DFT results

- KCuCl₂ (space group R-3m), (10-10) surface plane, thickness t = 9.8 Å: DFT-HSE06 (remark: doubtful: it includes the strain energy of another functional's geometry) surface energy per unit area 0.2 J/m²
- FrLi2As (space group Pmmn), (010) surface, 17.6 Å film: DFT-HSE06 surface energy per unit area 0.3 J/m²
- AgInSe2 (space group R3m), (11-20) surface, 4.3 Å film: r2SCAN+D3(BJ) surface energy per unit area 0.3 J/m²
- In3AlN4 (space group R-3m), (11-20) surface, 6.4 Å film: r2SCAN+rVV10 surface energy per unit area 1.9 J/m²
- Mg₂Pd₃Sb (space group P-3m1), (10-10) surface plane, thickness t = 11.7 Å: DFT-r2SCAN surface energy per unit area 1.1 J/m²
- InGa₂N₂As (space group Imm2), (010) surface plane, thickness t = 5.4 Å: DFT-HSE06 surface energy per unit area 1.0 J/m²
- Sc₄CSn₂ (space group I4/mmm), (001) surface plane, thickness t = 14.8 Å: DFT-HSE06 (remark: doubtful: it includes the strain energy of another functional's geometry) surface energy per unit area 0.7 J/m²
- Zr2Co2Au (space group P4/mbm), (100) surface, 6.9 Å film: DFT-r2SCAN surface energy per unit area 2.0 J/m²
- ScTa₂Ru (space group Immm), (010) surface plane, thickness t = 9.0 Å: HISS (remark: doubtful: it includes the strain energy of another functional's geometry) surface energy per unit area 2.3 J/m²
- Ti₅AlPb₂ (space group I4/mcm), (101) surface plane, thickness t = 6.9 Å: r2SCAN+SOC (remark: doubtful: it includes the strain energy of another functional's geometry) surface energy per unit area 1.6 J/m²
- Zr6NbRh5 (space group Immm), (001) surface, 20.6 Å film: DFT-PBEsol surface energy per unit area 1.7 J/m²
- K₂Pt (space group Fm-3m), (110) surface plane, thickness t = 10.6 Å: PET-MAD-S 1.6 (machine-learned potential) surface energy per unit area 0.3 J/m²
- LaPbO₂Cl (space group P2₁/m), (001) surface plane, thickness t = 15.8 Å: SevenNet-0+D3(BJ) (machine-learned potential) surface energy per unit area 0.5 J/m²
- Ba₂Ag₂Sn (space group C2/c), (010) surface plane, thickness t = 6.3 Å: DFT-PBEsol surface energy per unit area 0.7 J/m²
- NpSe (space group Fm-3m), (110) surface plane, thickness t = 10.1 Å: DFT-PBEsol surface energy per unit area 1.3 J/m²
- Ta₆Ru₅Rh (space group C2/m), (100) surface plane, thickness t = 18.7 Å: PET-OMat-S (machine-learned potential) surface energy per unit area 2.8 J/m²
- BaMnPtO6 (space group P312), (11-20) surface, 7.7 Å film: DFT-r2SCAN surface energy per unit area 1.0 J/m²
- 3R-CuAlO₂, (11-20) surface plane, thickness t = 5.7 Å: r2SCAN+D3(BJ) surface energy per unit area 1.7 J/m²
- AuAsTe₄ (space group C2/m), (010) surface plane, thickness t = 8.4 Å: r2SCAN+SOC (remark: doubtful: it includes the strain energy of another functional's geometry) surface energy per unit area 0.3 J/m²
- IrRhGe₄ (space group I4₁/amd), (110) surface plane, thickness t = 6.2 Å: HSE12+SOC (remark: doubtful: it includes the strain energy of another functional's geometry) surface energy per unit area 1.2 J/m²
- NbW₂ (space group P-3m1), (0001) surface plane, thickness t = 11.0 Å: DFT-r2SCAN surface energy per unit area 3.2 J/m²
- Zn2SeTe (space group I-42d), (110) surface, 18.6 Å film: DFT-r2SCAN surface energy per unit area 0.4 J/m²
- TiTe (space group Pnma), (110) surface plane, thickness t = 9.7 Å: DFT-PBEsol surface energy per unit area 1.3 J/m²
- NaMgCuF₆ (space group P312), (11-20) surface plane, thickness t = 5.1 Å: DFT-PBEsol surface energy per unit area 0.6 J/m²
- ordered TlBr₀.₈I₀.₂ (space group C2/m), (100) surface plane, thickness t = 6.8 Å: MACE-MPA-0 (machine-learned potential) surface energy per unit area 0.2 J/m²
- TiVCrMn (space group F-43m), (110) surface plane, thickness t = 6.2 Å: DFT-PBEsol (remark: doubtful) surface energy per unit area 3.0 J/m²
- NbPd (space group P4/mmm), (101) surface plane, thickness t = 9.2 Å: SCAN+rVV10 surface energy per unit area 2.4 J/m²
- HfZr₂TiN₂ (space group Amm2), (010) surface plane, thickness t = 11.4 Å: DFT-r2SCAN (remark: doubtful: it includes the strain energy of another functional's geometry) surface energy per unit area 2.4 J/m²
- Ti₃WNi₂ (space group P4/mmm), (101) surface plane, thickness t = 11.7 Å: EAM (force field) surface energy per unit area 1.9 J/m²
- BiGaO₃ (space group P2₁/c), (001) surface plane, thickness t = 3.8 Å: SevenNet-0 (machine-learned potential) surface energy per unit area 0.3 J/m²
- C14 Nb₂Ni₃Si, (10-10) surface plane, thickness t = 8.3 Å: DFT-r2SCAN surface energy per unit area 2.6 J/m²
- BaPdAg2Ga4 (space group R-3m), (10-10) surface, 6.3 Å film: DFT-HSE06 (remark: doubtful: it includes the strain energy of another functional's geometry) surface energy per unit area 0.8 J/m²